Formula & System & Method & Remark & E$_B$(C 1s) (adsorbate-free surface E$_{vac}$ = 0, calibrated to one experimental line) [eV] \\
\hline
low-cristobalite SiO$_2$ (101) facet terminated by single silanols at 4.9/nm² & C atom (in C12H33N4Ti; bonded to 2 H, N and C; C-N 1.49 Å, C-C 1.52 Å) of reacted Ti(NEtMe)4 (turned into C12H33N4Ti (with H from the slab, on O)), θ = 0.61 nm⁻² & r2SCAN ΔSCF on r2SCAN+rVV10 geometries & its lab check passed, but had no case like this; other products may be lower & 291.34 \\